B2GP-PLYP-D3(BJ)//ωB97X-D3(BJ) run on the gas-phase dissociative ionization e⁻ + InMe(NEtMe) → InMe⁺ + NEtMe + 2 e⁻ (remark: not checked against measurements) finished: minimum energy thermochemically required for the reaction at 0 K = 8.39 eV
PBE0-D3(BJ)//ωB97X-D3(BJ) run on TaOCl⁺ + Cl + 2e⁻ channel in electron ionization of gaseous TaOCl2 (remark: not checked against measurements) finished: minimum energy thermochemically required for the reaction at 0 K = 13.15 eV
r2SCAN-D4//ωB97X-D3(BJ) run on gas-phase ion-pair formation e⁻ + HfCp(OH) → HfCp⁺ + OH⁻ + e⁻ (remark: not checked against measurements; a ground state's spin is unsure) finished: minimum energy thermochemically required for the reaction at 0 K = 9.99 eV
ωB97M-V//ωB97X-D3(BJ) run on SiClI⁺ + Cl + 2e⁻ channel in electron ionization of gaseous SiCl2I (remark: not checked against measurements) finished: minimum energy thermochemically required for the reaction at 0 K = 11.93 eV
CCSD(T)//ωB97X-D3(BJ) run on dissociative attachment process e + SnF3 → F + SnF2⁻ in the gas phase (remark: not checked against measurements) finished: minimum energy thermochemically required for the reaction at 0 K = 1.51 eV
ωB97M-V//ωB97X-D3(BJ) run on gas-phase electron-impact dissociative ionization MoO2H + e⁻ → O⁺ + Mo(O)H + 2e⁻ (remark: not checked against measurements) finished: minimum energy thermochemically required for the reaction at 0 K = 20.07 eV
ωB97M-V//ωB97X-D3(BJ) run on gas-phase dissociative electron attachment e⁻ + AlMe2(StBu) → AlMe(StBu) + CH3⁻ (remark: not checked against measurements) finished: minimum energy thermochemically required for the reaction at 0 K = 3.54 eV
CCSD(T)//ωB97X-D3(BJ) run on gas-phase dissociative ionization e⁻ + SiF(OMe)2 → SiF(OMe) + OCH3⁺ (rearranged) + 2 e⁻ (remark: not checked against measurements) finished: minimum energy thermochemically required for the reaction at 0 K = 9.97 eV
r2SCAN-D4//ωB97X-D3(BJ) run on gas-phase DEA channel Ru(CO)3(OH2) + e⁻ → Ru(CO)3⁻ + H2O (remark: not checked against measurements) finished: minimum energy thermochemically required for the reaction at 0 K = -0.98 eV
PBE0-D3(BJ)//ωB97X-D3(BJ) run on formation of MgBr2⁺, MgBr2 and 2 outgoing electrons by electron impact on gas-phase [MgBr2]2 (remark: not checked against measurements) finished: minimum energy thermochemically required for the reaction at 0 K = 11.90 eV
ωB97M-V//ωB97X-D3(BJ) run on Br⁻ formation from gaseous HOBr by electron-induced ion-pair dissociation, leaving OH⁺ (remark: not checked against measurements) finished: minimum energy thermochemically required for the reaction at 0 K = 11.77 eV
PBE0-D3(BJ)//ωB97X-D3(BJ) run on gas-phase dissociative ionization e⁻ + SnCl2(NMe2)2 → SnCl(NMe2)2 + Cl⁺ + 2 e⁻ (remark: not checked against measurements) finished: minimum energy thermochemically required for the reaction at 0 K = 16.52 eV
B2GP-PLYP-D3(BJ)//ωB97X-D3(BJ) run on the gas-phase dissociative ionization e⁻ + CrH → Cr⁺ + H + 2 e⁻ (remark: not checked against measurements) finished: minimum energy thermochemically required for the reaction at 0 K = 8.89 eV
PBE0-D3(BJ)//ωB97X-D3(BJ) run on the gas-phase dissociative ionization e⁻ + Zr(OMe)4 → Zr(OMe)3 + OCH3⁺ (rearranged) + 2 e⁻ (remark: not checked against measurements) finished: minimum energy thermochemically required for the reaction at 0 K = 12.01 eV
ωB97M-V//ωB97X-D3(BJ) run on gas-phase dissociative electron attachment e⁻ + Ge(OEt) → Ge⁻ + OEt (remark: not checked against measurements; a structure keeps a stray imaginary mode) finished: minimum energy thermochemically required for the reaction at 0 K = 2.45 eV
CCSD(T)//ωB97X-D3(BJ) run on gas-phase electron-impact dissociative ionization CoHF + e⁻ → F⁺ + CoH + 2e⁻ (remark: not checked against measurements; spin-contaminated) finished: minimum energy thermochemically required for the reaction at 0 K = 22.51 eV
PBE0-D3(BJ)//ωB97X-D3(BJ) run on gas-phase ion-pair formation e⁻ + GePhCl3 → GePhCl2⁺ + Cl⁻ + e⁻ (remark: not checked against measurements) finished: minimum energy thermochemically required for the reaction at 0 K = 7.60 eV
CCSD(T)//ωB97X-D3(BJ) run on Br⁻ formation from gaseous CF2ClBr by electron-induced ion-pair dissociation, leaving CF2Cl⁺ (remark: not checked against measurements) finished: minimum energy thermochemically required for the reaction at 0 K = 7.99 eV
CCSD(T)//ωB97X-D3(BJ) run on gas-phase reaction e + MnF → F⁺ + Mn + 2e (remark: not checked against measurements) finished: minimum energy thermochemically required for the reaction at 0 K = 21.94 eV
PBE0-D3(BJ)//ωB97X-D3(BJ) run on gas-phase ion-pair formation e⁻ + SnMe2Et → SnMeEt⁺ + CH3⁻ + e⁻ (remark: not checked against measurements) finished: minimum energy thermochemically required for the reaction at 0 K = 9.16 eV
ωB97M-V//ωB97X-D3(BJ) run on Rh(CO)2⁺ + Br + 2e⁻ channel in electron ionization of gaseous RhBr(CO)2 (remark: not checked against measurements; a ground state's spin is unsure) finished: minimum energy thermochemically required for the reaction at 0 K = 10.75 eV
r2SCAN-D4//ωB97X-D3(BJ) run on the gas-phase dissociative electron attachment e⁻ + HfCp2(NH2)2 → HfCp2(NH2) + NH2⁻ (remark: not checked against measurements) finished: minimum energy thermochemically required for the reaction at 0 K = 2.99 eV
B2GP-PLYP-D3(BJ)//ωB97X-D3(BJ) run on gas-phase dissociative ionization e⁻ + SeH(iPr) → SeH + iPr⁺ + 2 e⁻ (remark: not checked against measurements) finished: minimum energy thermochemically required for the reaction at 0 K = 9.85 eV
PBE0-D3(BJ)//ωB97X-D3(BJ) run on the gas-phase ion-pair formation e⁻ + CH2OMe → CH3OCH⁺ + H⁻ + e⁻, parent molecule: methoxymethyl radical (remark: not checked against measurements) finished: minimum energy thermochemically required for the reaction at 0 K = 11.09 eV
B2GP-PLYP-D3(BJ)//ωB97X-D3(BJ) run on gas-phase dissociative electron attachment e⁻ + SiMe2(vinyl) → SiMe(vinyl) + CH3⁻ (remark: not checked against measurements) finished: minimum energy thermochemically required for the reaction at 0 K = 2.64 eV
PBE0-D3(BJ)//ωB97X-D3(BJ) run on gas-phase electron-impact dissociative ionization HfOF + e⁻ → F⁺ + HfO + 2e⁻ (remark: not checked against measurements) finished: minimum energy thermochemically required for the reaction at 0 K = 23.31 eV
B2GP-PLYP-D3(BJ)//ωB97X-D3(BJ) run on gas-phase electron-impact dissociative ionization CF2Cl + e⁻ → F⁺ + CFCl + 2e⁻ (remark: not checked against measurements) finished: minimum energy thermochemically required for the reaction at 0 K = 21.38 eV
ωB97M-V//ωB97X-D3(BJ) run on F⁻ formation from gaseous CH3F by electron-induced ion-pair dissociation, leaving CH3⁺ (remark: not checked against measurements) finished: minimum energy thermochemically required for the reaction at 0 K = 11.13 eV
B2GP-PLYP-D3(BJ)//ωB97X-D3(BJ) run on gas-phase dissociative ionization e⁻ + SiH3(hmds) → SiH2(hmds)⁺ + H + 2 e⁻, hmds: bis(trimethylsilyl)amido (remark: not checked against measurements) finished: minimum energy thermochemically required for the reaction at 0 K = 9.72 eV
r2SCAN-D4//ωB97X-D3(BJ) run on gas-phase ion-pair formation e⁻ + SiMe2Br2 → SiMeBr2⁺ + CH3⁻ + e⁻ (remark: not checked against measurements) finished: minimum energy thermochemically required for the reaction at 0 K = 10.93 eV
CCSD(T)//ωB97X-D3(BJ) run on gas-phase dissociative electron attachment e⁻ + MoMeF3 → MoMeF2 + F⁻ (remark: not checked against measurements) finished: minimum energy thermochemically required for the reaction at 0 K = 1.71 eV
ωB97M-V//ωB97X-D3(BJ) run on B(NH2)⁺ + Cl + 2e⁻ channel in electron ionization of gaseous BCl(NH2) (remark: not checked against measurements) finished: minimum energy thermochemically required for the reaction at 0 K = 12.66 eV